Computed values

Sm-doped tetragonal (P42/nmc) ZrO2 with Sm on 18.8% of cation sites and compensating vacancies on 4.69% of O sites (zero stress, one Zr26Sm6O61 special quasirandom structure (SQS)) was studied in r²SCAN+rVV10 (remark: the tetragonal cell is distorted, and is tetragonal only on average; the cell is held, and may deform if free; nearer to cubic than to tetragonal), where its mean Born charge of samarium equals 4.09 e, its mean Born charge of zirconium equals 5.37 e and its mean Born charge of oxygen equals -2.69 e.
Within r²SCAN+rVV10, the reaction Si-O + HF → Si-F + H-O of one molecule with one Si-O bond in amorphous Al2SiO5 (at one 1.57 Å bond picked for a low transition state, with the attacked Si bonded to 4 O, and the leaving O to 1 Si and 1 Al at an angle of 121° to the bond) (remark: this method missed its lab check on reaction energies; a learned potential made the glass; other bonds change too; the search is unsure in glasses with a metal; the attacked bond doesn't fully break) is found to have an E(product) − E(empty glass) − E(free molecule) of -0.75 eV.
The band of the O-H stretch of weakly hydrogen-bonded OH bonded to Hf and three Mg (2 modes per cell) at the reacting site after the step O-H* + HfCl4 → O-HfCl3* + HCl on hydroxylated MgO(111), with 13.1 bridging OH per nm² (in-plane cell area of 0.9 nm²) was studied in rev-vdW-DF2 (remark: the product may have lower forms), where its ⟨d⟩ of the stretching bonds equals 0.979 angstrom.
Within rev-vdW-DF2//r²SCAN+rVV10, hydroxylated monoclinic HfO2(-111), with 2.3 terminal OH and 2.3 bridging OH per nm², after replacing 3.1 OH per nm² by Cl (surface area of 1.31 nm² per cell) is found to have a ΔV_vac relative to the unmodified surface, referenced to the bulk-like potential in the slab interior of 0.55 eV.
an isolated neutral P–K atom pair (vs. E_cm, classical scattering on the repulsive part of V(r), lowest state found) was studied in scalar-relativistic LDA (remark: not checked against measurements), where its diffusion cross section at 100 eV equals 3.33 Å², its diffusion cross section at 300 eV equals 1.89 Å², its diffusion cross section at 1000 eV equals 0.809 Å² and its diffusion cross section at 3000 eV equals 0.349 Å².
interstitial O in amorphous Ga-Zn oxide (Ga:Zn = 1:5) (at a site where it rests at charge 0 as a peroxide ion, with O bonded to Zn at 2.01 Å, Zn at 2.05 Å, Zn at 2.08 Å, and O bonded to Zn at 2.00 Å, Zn at 2.14 Å, Fermi level at the conduction band minimum, against ½O2) was studied in hybrid DFT (HSE06) (remark: a learned potential made the glass; not checked against measurements, and a related check on crystals missed; one site in one model), where its E_form, charge state 0 equals 0.69 eV.
Within r²SCAN+rVV10, (1,5-cyclooctadiene)dimethylplatinum adsorbed on hydroxylated α-Al2O3(0001), with 15.3 bridging OH per nm² (coverage 0.73 per nm², intact) is found to have an E_def,surf of 0.05 eV, a molecular deformation energy on adsorption of 0.03 eV, an adsorbate-surface interaction energy relative to the deformed fragments of -0.97 eV and an E_ads,nl (nonlocal dispersion part of the adsorption energy) of -0.56 eV.
Ge-O bond breaking by HF(aq) plus H3O⁺(aq) in GeO2 modeled as a Ge(OH)3-OGeH3 cluster (3 further explicit waters, etchant at 1 mol/L, its parts already together, a second alternative to the lowest path found, associative path) was studied in PBE0-D3(BJ)/SMD//B3LYP-D4 (remark: this method missed its lab check), where its activation free energy at 25 °C (largest rise from the reactants or any earlier minimum) equals 41.4 kJ mol⁻¹.
Within DFT (r2SCAN), Zr at the Σ5 symmetric tilt grain boundary on the (210) plane with [001] tilt axis in fcc Cu (solute on the most highly compressed Cu site, 0.86 nm² of boundary per solute atom) (remark: this method missed its lab check) is found to have an E_seg relative to a substitutional site in bulk Cu (negative if bound) of 0.00 eV.
SiH2F2 adsorbed on W(110) was studied in r²SCAN+rVV10//rev-vdW-DF2 (remark: the same calculation in rev-vdW-DF2 missed its lab check), where its adsorbate binding energy (negative = attractive) equals -2.71 eV and its formation energy relative to HF(g), SiH4(g) and H2(g) equals -5.32 eV.
Within CCSD(T)//ωB97X-D3(BJ), the gas-phase dissociative electron attachment e⁻ + Mo(NtBu)H → Mo(NtBu) + H⁻ (remark: not checked against measurements; some of this molecule's thresholds have a large triples correction; a ground state's spin is unsure; spin-contaminated) is found to have a thermochemical onset at 0 K of 2.17 eV.
Within DFT (r2SCAN), interstitial W diffusion in zircon-type HfSiO4 (path: the lowest for long-range travel along one line, charge +2) (remark: not checked against measurements) is found to have a migration energy of 1.10 eV and a migration volume ΔV_m = ∂E_m/∂P of 3.4 Å³.
gaseous SbHBr2 (name: dibromohydridoantimony) was studied in ωB97M-V//ωB97X-D3(BJ), where its Sb 5p AO contribution to the excess-electron MO (optimized anion) equals 80 %, its Br 4p AO contribution to the excess-electron MO (optimized anion) equals 19 % and its RMS radius of the excess-electron orbital in the relaxed anion equals 2.0 angstrom.
CH3CH2CHC* dissociation into CH3CHCHC* and H* on the Si-terminated C49-TiSi2(021) surface (a < c < b) was studied in r²SCAN+rVV10//rev-vdW-DF2 (remark: the same calculation in rev-vdW-DF2 missed its lab check), where its E_TS − E_IS, with the adsorbed reactant as initial state equals 0.85 eV.
Within DFT (r2SCAN), Co at the Ir/SiO2 coincidence phase boundary, (111) plane of Ir against the O-terminated (0001) plane of α-quartz SiO2 (0.83 nm² of interface per solute atom, surface cell ratio 13:4, relative rotation 13.9°, residual SiO2 strain -0.4% / -0.4%) (remark: this method missed its lab check; an idealized interface, with no sites tried inside the SiO2; the partner has distorted; the fracture surfaces are metastable; the bare oxygen-rich face may have a lower form) is found to have a Rice-Wang change in work of separation per solute atom, solute on the Ir fracture surface (negative if embrittling) of 0.47 eV and a W_sep(segregated) − W_sep(clean), solute on the Ir free surface of 0.09 J/m².
Within r²SCAN + harmonic transition-state theory, near-interface oxygen vacancy in a-SiO2/a-InGaZnO4, structural model 2 (2.1 Å into the amorphous InGaZnO4 from interface 2, total charge +1, reaction: H in the O vacancy → the vacancy + H on a nearby anion) (remark: one path at one site in one model; an end point may not be fully relaxed; may include a change elsewhere in the stack; the end differs between HSE06 and r2SCAN; only H's modes are counted; no tunnelling; not checked against measurements) is found to have a KIE (k_H/k_D) of the reverse reaction at 125 °C of 5.5 and a KIE (k_H/k_D) of the reverse reaction at 400 °C of 2.8.